Computed values

At the LAK on r2SCAN geometries level, a Ga atom (bonded to 4 O; 3.81 Å from the defect) at interstitial H (charge -1; as H on metal; nearest metals Zn at 1.7 Å, Ga at 1.7 Å, Zn at 3.1 Å, Ga at 3.2 Å and Zn at 3.2 Å) in amorphous ternary oxide containing gallium and zinc in a mole ratio of 5 to 1 (remark: such values missed their lab check; a learned potential made the glass; usually not the lowest form at this charge; includes a lasting rearrangement of the glass) shows a ⁷¹Ga C_Q of 27.4 MHz.
At the transition-state theory on r2SCAN-D4//PBE0-D3(BJ) level, the gas-phase reaction TaF4(NHtBu) → TaF4(NH2) + Me2C=CH2 (remark: not checked against measurements) shows a log10 k$_{uni}$ (s⁻¹) in the high-pressure limit at 200 °C of -8.9, a log10 k$_{uni}$ (s⁻¹) in the high-pressure limit at 300 °C of -4.8 and a log10 k$_{uni}$ (s⁻¹) in the high-pressure limit at 400 °C of -1.9.
According to RPBE ΔSCF on r2SCAN+rVV10 geometries, a Si atom (in C4H12N2Si; bonded to 2 N, and to 2 Ru of the surface) of reacted SiH2(NMe2)2 (split into C4H13N2Si (on Ru) and H (on Ru)) on bare Ru(0001) surface (surface coverage 0.99 nm⁻²) (remark: not checked against measurements; other products may be lower) has a core-level Si 2p3/2 binding-energy shift (relative to Si bonded to 2 H and 2 N in gaseous SiH2(NMe2)2, after adding the adsorbate-free surface's work function) of -1.29 eV.
According to HSE06 at r2SCAN's lattice, a pair made of a vanadium substitutional on Si and a Cl substitutional on C in 4H-carborundum (4H host, defect with charge -1 and Cs point-group symmetry) has an interatomic distance d_Cl–Si from the defect Cl, averaged over 2 adjacent Si atoms of 2.208 Å.
According to ωB97M-V//ωB97X-D3(BJ), the gas-phase dissociative electron attachment e⁻ + RhCl(CO)3 → RhCl(CO)2⁻ + CO (remark: not checked against measurements) has a minimum energy thermochemically required for the reaction at 0 K of -0.89 eV.
At the transition-state theory on rev-vdW-DF2//r2SCAN+rVV10 level, the reaction Zr(NMe2)4 → C8H23N4Zr* + H* (by C-H scission; Zr(NMe2)4 = tetrakis(dimethylamido)zirconium) at a full inhibitor layer of acetic acid (bound by AcOH → C2H3O2* + ½ H2; 6.7 per nm²) on pristine Cu(111) (1.48 nm² surface unit cell, gas-phase pressure of 10 Pa) (remark: not checked against measurements; an unconfirmed saddle; assumes that the H is carried off; the inhibitors move aside, over an unknown barrier; with estimated vibrations) shows a log10(net TOF / s⁻¹) at 150 °C, without competing reactions of -13.6, a log10(net TOF / s⁻¹) at 250 °C, without competing reactions of -11.9 and a log10(net TOF / s⁻¹) at 350 °C, without competing reactions of -10.6.
At the DFT-HSE06 level, C on Si's site next to Ga on Si's site in diamond cubic Si [Fd-3m] (in its lowest form at each charge) shows a minimum principal component of the elastic dipole tensor, charge state -1, Fermi level at the valence band maximum (positive for expansion) of -13.6 eV, an intermediate principal value of the force dipole tensor (elastic dipole, positive for dilation of the crystal) in the -1 charge state, E$_F$ at the valence band top of -13.6 eV and a largest principal value of the elastic dipole tensor in charge state -1 with the Fermi level at the VBM (positive for lattice expansion) of -12.4 eV.
At the r2SCAN-D4//ωB97X-D3(BJ) level, the gas-phase dissociative electron attachment e⁻ + GaMe3(AsH3) → GaMe2(AsH3) + CH3⁻ (remark: not checked against measurements) shows a minimum energy thermochemically required for the reaction at 0 K of 3.08 eV.
According to HSE06 on r2SCAN+rVV10 geometries, wz-GaN with a cation-site In concentration of 8.33% ((0001) film, in-plane biaxial strain +1%, a single quasi-random Ga$_{44}$In$_4$N$_{48}$ configuration) (remark: this method missed its lab check) has a calculated energy gap (counting any defect levels) of 2.84 eV.
According to ωB97X-D3(BJ), gaseous MnMe(CO)2⁺ (sextet, cation of: dicarbonyl(methyl)manganese) has a Hirshfeld atomic charge of Mn of 0.61 e, a charge on the methyl ligand from Hirshfeld population analysis of -0.12 e, a sum of the C and O Hirshfeld charges in each carbonyl ligand of 0.25 e, an unpaired spin population on manganese from Hirshfeld analysis of 4.72, a Hirshfeld spin population of the methyl group of 0.12 and a net spin population on each carbon monoxide ligand by Hirshfeld partitioning of 0.08.
At the r2SCAN on r2SCAN+rVV10 geometries level, one H2O molecule in amorphous silicon oxycarbide with 9% C and no H (modelled as Si42C10O64) (at one cell's bottleneck, in a ring of 9 Si and 9 O atoms, centred 2.36 Å from the nearest atom of the undisturbed glass, closest contact H to O 1.71 Å) (remark: not checked against measurements; the glass is a bond-switching model; for the intact gas, which may also react with the glass) shows a permeation barrier (highest point on the lowest-barrier path through the glass, relative to the free gas) of 0.18 eV and an overall diffusion barrier along the optimal minimum-energy path (MEP) through the glass, referenced to the lowest-energy site of 0.85 eV.
According to r2SCAN with semicore states, a Ga atom (bonded to 5 O at 1.87 to 1.97 Å) in amorphous InGaZnO$_4$ with a low mass density of 5.24 g cm⁻³ (defect-free, melt-quenched sample 1) (remark: such values missed their lab check; a learned potential made the glass) has a ⁷¹Ga C_Q of 10.9 MHz.
According to HSE06-D3(BJ)//r2SCAN+rVV10 with a CCSD(T) cluster correction, the etch step (*N)2(*NH)SiCl + HCl(g) → (*N)2SiCl2···*NH2 (HCl adding across the Si-N back bond (to *NH)) on β-Si$_3$N$_4$(0001) (Cl: 6.0 nm⁻², NH: 6.0 nm⁻²) (simulation cell of 1.50 nm²) (remark: r2SCAN+rVV10 missed its lab check on barriers) has a reaction barrier measured from the adsorbed initial state of 2.13 eV, a transition-state energy relative to the separated reactants of 1.97 eV, a reverse barrier height of 0.10 eV and an overall activation energy (maximum energy increase from any state to any subsequent state) of 2.13 eV.
At the harmonic transition-state theory on rev-vdW-DF2 level, cyclo[C(CH$_2$)CHCHCHCH]* → cyclo[C(CH)CHCHCHCH]* + H* on Ir(211) (remark: this method missed its lab check on barriers) shows a log₁₀ of the forward rate constant k$_f$ (s⁻¹) at 200 °C of 5.6, a log₁₀ of the forward rate constant k$_f$ (s⁻¹) at 300 °C of 6.8, a log₁₀ of the forward rate constant k$_f$ (s⁻¹) at 400 °C of 7.7, a log10(k$_{rev}$/s⁻¹) at 300 °C, per site at unit coverages of 7.3 and a log₁₀ of the surface reaction probability per collision from the gas phase at 300 °C of 0.0.
At the HSE06 on r2SCAN+rVV10 geometries level, monoclinic (P21/c) HfO2 with Gd on 12.5% of the cation sites and compensating vacancies on 3.12% of the O sites (clamped to the polar phase's (001) plane at 0% biaxial strain, in its own lowest orientation, one quasi-random Hf28Gd4O62 cell) (remark: not checked against measurements; 4f levels left out) shows a calculated energy gap (counting any defect levels) of 5.35 eV.
According to HSE06-D3(BJ)//r2SCAN+rVV10, the reaction Hf* + 4 F* + 3 HNMe2(g) → Hf vacancy + HfF(NMe2)3(g) + 3 HF(g) at a top Hf atom (originally bonded to already come out onto the surface, 6.3 Å from its site, and has 6 F) on fluorinated m-HfO$_2$($\bar{1}$11) with 18.3 F/nm² (1.31 nm² cell of a rebuilt version of the surface) (remark: r2SCAN+rVV10 missed its lab check on which materials etch; the surface has many rebuilt forms, and lower ones may exist; the surface is metastable, as it has a lower form) has an energy of the overall reaction per atom removed of 5.91 eV.
At the ωB97M-V//ωB97X-D3(BJ) level, the breakup of the free negative ion TeO$_2$F$_2$⁻ into TeOF$_2$ and O⁻ fragments (remark: not checked against measurements; unsure, as CCSD(T) disagrees) shows a dissociation energy at 0 K of 3.63 eV.
At the DD-PBE0 level, an O vacancy in amorphous Ga-Zn oxide (Ga:Zn = 2:1) (168-atom sample no. 7, Fermi level at the conduction band minimum, against ½O2) (remark: a learned potential made the glass; not checked against measurements) shows a defect formation energy at the lowest-energy site, q = 0 of 2.99 eV.
At the ωB97M-V//ωB97X-D3(BJ) level, the fragmentation of gas-phase Rh(OH)$_3$⁺ to OH⁺ and neutral Rh(OH)$_2$ (remark: not checked against measurements) shows a dissociation energy at 0 K of 6.30 eV.
At the DFT-PBEsol level, an isolated Al adatom on Al(111) with 0.25 ML of Co substituted into the surface layer (remark: the same calculation in r2SCAN+rVV10 missed its lab check on metal adatoms; the adatom is partly embedded, or the surface buckles under it; the clean slab's structure differs between functionals; the added element's arrangement is assumed) shows an atomic adsorption energy with respect to the isolated atom (negative means binding) of -4.555 eV.
At the rev-vdW-DF2 level, SiH2OCH(CH2N(CH3)2)(CH3) adsorbed on Ni/Si-terminated NiSi(010) (axes b < a < c) shows a longest intra-adsorbate C-N bond length of 1.49 Å, a C–O bond length in the adsorbate of 1.46 Å, an O–Si bond length in the adsorbate of 1.86 Å and a longest intra-adsorbate Si-H bond length of 1.73 Å.
According to optB88-vdW//rev-vdW-DF2, the reaction H2O* + Cl* → HCl* + OH* on Al/Co-terminated CoAl(110) (remark: the same calculation in rev-vdW-DF2 missed its lab check) has an energy barrier measured from the isolated adsorbed reactants of 0.97 eV.
At the r2SCAN+rVV10 + SOC level, W_i within the layer of freestanding monolayer WSe$_2$ (2H phase) under a biaxial compressive strain of 2% (remark: the same atoms are lower as another defect; such values missed their lab check) shows a trap level E$_t$ − E$_v$ (+1/+2) of -0.42 eV, a trap depth E$_c$ − E$_t$ (+1/+2) of 1.84 eV, an ε(+2/+1) vs. vacuum of -5.45 eV, a trap level E$_t$ − E$_v$ (0/+1) of -0.08 eV, a trap depth E$_c$ − E$_t$ (0/+1) of 1.50 eV and an ε(+1/0) vs. vacuum of -5.10 eV.
At the r2SCAN+rVV10 level, (cyclopentadienyl)tris(dimethylamido)hafnium adsorbed on a full inhibitor layer of acetylacetone (enol) (bound by Hacac + OH* → C5H7O2* + H2O; 3.3 per nm²) on amorphous HfO$_2$ with 6.7 OH/nm² (A = 1.19 nm² per cell) (remark: one patch of a glass that a learned potential made) shows an interatomic distance of the closest molecule–inhibitor hydrogen–hydrogen pair of 2.18 Å, a height of the precursor Hf atom above the topmost heavy atom of the undisturbed layer of 2.4 Å and a q$_{Bader}$ of the adsorbed molecule of -0.01 e.
According to harmonic transition-state theory on rev-vdW-DF2, the reaction Rh(CH2CHCH2)3* + O* → Rh(CH2CHCH2)2* + CH2CHCH2O* on Rh(111) precovered with 5.7 CO per nm² (in-plane cell area 1.57 nm²) (remark: this method missed its lab check on clean surfaces' barriers; the barrier may be too low, as DFT didn't follow the whole path; DFT didn't follow the whole path) has a lg(k$_f$/s⁻¹) at 200 °C, site-normalised, unit coverages of -2.9, a lg(k$_f$/s⁻¹) at 300 °C, site-normalised, unit coverages of -0.1, a lg(k$_f$/s⁻¹) at 400 °C, site-normalised, unit coverages of 1.9 and a log10(k$_{rev}$/s⁻¹) at 300 °C, per site at unit coverages of -12.2.
At the LDA on r2SCAN+rVV10 geometries level, wurtzite Al$_{0.917}$Mg$_{0.042}$Zr$_{0.042}$N, 180° domain wall, (11$\bar{2}$0) wall plane (armchair domain wall, single random-alloy snapshot (240 sites)) (remark: not checked against measurements) shows a DW energy of 278 mJ/m² and a mean areal energy barrier for flat-wall motion over one step of 274 mJ/m².
According to harmonic transition-state theory on RPBE//rev-vdW-DF2, the splitting of surface-bound SiH$_2$N(CH$_3$)$_2$ into surface-bound N(CH$_3$)$_2$ and SiH$_2$ on the Si-terminated (210) face of HfSi (b shortest, a longest) has a log₁₀ of the forward rate constant k$_f$ (s⁻¹) at 200 °C of 5.8, a log₁₀ of the forward rate constant k$_f$ (s⁻¹) at 300 °C of 7.2, a log₁₀ of the forward rate constant k$_f$ (s⁻¹) at 400 °C of 8.1 and a log10(k$_{rev}$/s⁻¹) at 300 °C, per site at unit coverages of 7.0.
According to r2SCAN+rVV10, a regular Al-O bond near the interface of Al2O3 on As-terminated In0.5Ga0.5As(001) (1.0 Å into the amorphous Al2O3 from interface 1, the upper As-terminated (001) face of In0.5Ga0.5As against Al2O3, total charge 0, reaction: Al-O + H2 → Al-H + H-O) (remark: one path at one site in one model; the bonds that change differ from those named; not checked against measurements) has an activation barrier in the forward direction of 2.21 eV, a reverse reaction barrier of 0.29 eV and a reaction energy (negative = exothermic) of 1.92 eV.
According to ωB97M-V//ωB97X-D3(BJ), the gas-phase dissociative ionization e⁻ + Ge(OH)(acac) → Ge(OH) + acac⁺ (rearranged) + 2 e⁻ (acac: acetylacetonato) (remark: not checked against measurements) has a minimum energy thermochemically required for the reaction at 0 K of 12.34 eV.
According to RPBE//rev-vdW-DF2, the reaction RuO3(OH)* → RuO3* + OH* on Al-terminated RuAl(100) has an activation barrier relative to the adsorbed reactant of 0.24 eV.
At the LAK on r2SCAN geometries level, an In atom (bonded to 5 O; to 6 O without the defect; 2.65 Å from the defect) at interstitial H (charge -1; as a hydroxyl; nearest metals In at 2.7 Å, In at 2.7 Å, In at 2.7 Å, Ga at 2.8 Å and In at 3.2 Å) in amorphous ternary oxide containing indium and gallium in a mole ratio of 3 to 1 (remark: such values missed their lab check, which had only other elements; a learned potential made the glass; metals trap two of the electrons, and in HSE06 such forms are almost never as stable as charge +1; includes a lasting rearrangement of the glass) shows an indium-115 quadrupolar coupling C_Q of -117 MHz.
According to ωB97X-D3(BJ), the gas-phase abstraction Ru(PhEt)(chd) + H → Ru(cyclo[CH2CHCHCHCHCH])(PhEt) + H2 (PhEt: ethylbenzene, chd: 1,3-cyclohexadiene) has a C–H bond distance (reacting bond, first reactant) of 1.11 Å, a MBO(C–H) for the reacting bond in the first reactant of 0.94, a Hirshfeld partial charge on the Ru atom of the first reactant of 0.32 e and a Hirshfeld charge of the reaction-site C atom in the first reactant of -0.08 e.